Simulation summary

polar orthorhombic ZrO2, Ti_i center by HSE06 (remark: a lower state may be missing; less sure for a partly filled d or f shell; a charge may not be stable; the host's gap may be too narrow; this method missed its lab check) -> double donor level (1+/2+) above E_v 4.18 eV, double donor level (1+/2+) below E_c 1.35 eV, donor level (0/1+) above E_v 4.37 eV, donor level (0/1+) below E_c 1.16 eV
a-InGaZnO (In:Ga:Zn = 3:2:1) with one O atom replaced by N, at an O site originally bonded to Ga at 1.86 Å, Ga at 1.95 Å, In at 2.15 Å by HSE06 (remark: a learned potential made the glass; not checked against measurements, and a related check on crystals missed; one site in one model) -> transition level (1-/1+) above E_v 1.91 eV
alpha-GeTe in #160, Br_Te center by HSE06 + a hydrogenic model with r²SCAN's band mass (remark: spin-orbit coupling matters here, and is left out; this method missed its lab check) -> donor level (0/1+) above E_v 0.73 eV, donor level (0/1+) below E_c 0.00 eV
GeAsSe in Pnna, Sb on Se's site by r²SCAN+rVV10 with HSE06 band edges (remark: this method missed its lab check) -> donor level (0/1+) above E_v 0.56 eV, donor level (0/1+) below E_c 1.70 eV, acceptor level (1-/0) above E_v 1.35 eV, acceptor level (1-/0) below E_c 0.92 eV
m-HfO2, Co_i center, net spin 2 μB at charge +3 and 1 μB at charge +2 by HISS (remark: this method missed its lab check) -> triple donor level (2+/3+) above E_v 1.32 eV, triple donor level (2+/3+) below E_c 5.26 eV
wurtzite GaN, Mn_Ga center, net spin 4 μB at charge 0 and 5 μB at charge -1 by HSE06 -> acceptor level (1-/0) above E_v 1.61 eV, acceptor level (1-/0) below E_c 1.60 eV; vs expt.: GaN (P63mc): defect level above the valence band 1.8 eV (for Mn, acceptor ionization energy), defect level below the conduction band 1.9 eV (film, for Mn, acceptor, optical threshold, approximate, optical absorption)
β-Ga2O3, Ti_Ga center, in its lowest form at each charge by HSE06 (remark: not checked against measurements) -> donor level (0/1+) above E_v 3.51 eV, rate of change with pressure of E_T − E_V for the (+1/0) level 15 meV/GPa, ∂(E_CBM − ε(+1/0))/∂P 31 meV/GPa
extra Al atom in phosphosilicate glass with one P to eight Si, mean over cells' lowest sites by PBEsol on r²SCAN geometries (remark: not checked against measurements; the glass is a bond-switching model) -> transition level (1+/3+) above E_v 0.64 eV
alpha-quartz SiO2 in #154, H_i-F_i complex, net spin 1 μB at charge +1 and 0 μB at charge 0, in a metastable form at charge +1 by HISS (remark: this method missed its lab check) -> donor level (0/1+) above E_v 0.34 eV, donor level (0/1+) below E_c 8.63 eV
vanadium atom replacing one tungsten atom in a freestanding 2H-phase WSe2 monolayer biaxially stretched by 2% by r²SCAN+rVV10 (remark: such values missed their lab check) -> acceptor level (1-/0) above E_v 0.55 eV, acceptor level (1-/0) below E_c 0.90 eV, vacuum-referenced (0/-1) charge transition level -4.88 eV
I on Se's site in free-standing monolayer 1T-PtSe2 by r²SCAN+rVV10 + SOC (remark: such values missed their lab check) -> donor level (0/1+) above E_v 0.57 eV, donor level (0/1+) below E_c 0.83 eV, vacuum-referenced (+1/0) charge transition level -5.18 eV, acceptor level (1-/0) above E_v 1.46 eV, acceptor level (1-/0) below E_c -0.06 eV, vacuum-referenced (0/-1) charge transition level -4.29 eV
MgO in Fm-3m, B on Mg's site next to B on Mg's site, in its lowest form at each charge by HSE06 (remark: not checked against measurements) -> acceptor level (1-/0) above E_v 6.30 eV, rate of change with pressure of E_T − E_V for the (0/-1) level 50 meV/GPa, ∂(E_CBM − ε(0/-1))/∂P 15 meV/GPa